DFT results

Q: What does r²SCAN give for Mn4LaSi2 in P42/mnm?
A: The formation enthalpy is -0.44 eV atom⁻¹.

Q: What does HSE give for UMnO4 in Cmmm?
A: The formation enthalpy is -2.88 eV atom⁻¹.